DFT results

transition-state theory on r²SCAN+rVV10 gives MoO2Cl2 adsorbed on a full inhibitor layer of trimethoxy(phenyl)silane (bound by SiPh(OMe)3 → SiC9H13O3* + ½ H2; 1.3 per nm²) on Mo (110), bare (A = 1.54 nm² per cell) (remark: not checked against measurements; with estimated vibrations) an activation energy for molecular desorption from the Arrhenius equation at 400 °C of 4.73 eV, a log10 A (s⁻¹), molecular desorption, 400 °C of 18.2, a decadic logarithm of the molecular desorption rate constant in s⁻¹ at 250 °C of -27.5, a decadic logarithm of the molecular desorption rate constant in s⁻¹ at 400 °C of -17.3 and a decadic logarithm of the molecular desorption rate constant in s⁻¹ at 550 °C of -10.8.

DFT-PBEsol gives antipolar orthorhombic (Pbca) ZrO2 with Gd on 12.5% of the cation sites, Ce on 6.25% of the cation sites and compensating vacancies on 3.12% of the O sites (stress-free, one quasi-random Zr26Gd4Ce2O62 cell) (remark: not checked against measurements; the antipolar phase is strongly distorted) a total energy difference with respect to the monoclinic polymorph of 5.2 meV per formula unit.

HSE06-D3(BJ)//r²SCAN+rVV10 predicts that isopropoxodimethylaluminium adsorbed on a full inhibitor layer of acetic acid (bound by AcOH + OH* → C2H3O2* + H2O; 3.4 per nm²), less one molecule per cell, on amorphous SiO₂ film surface with an areal OH density of 4.1/nm² (A = 1.45 nm² per cell) (remark: not checked against measurements; one patch of a glass that a learned potential made; the slab has a lower form) has an E_ads of the molecule (negative = bound) of -1.38 eV.

binary-encounter-Bethe (BEB) theory on Hartree-Fock orbitals with an ωB97M-V threshold gives gaseous FeO2 (name: iron dioxide) (remark: not checked against measurements; its ionization threshold is unsure; Hartree-Fock's electronic state may differ from DFT's; a ground state's spin is unsure) a peak value of the total electron ionisation cross-section Q_ion of 5.75 Å² and an electron energy at the ionization cross section maximum of 100 eV.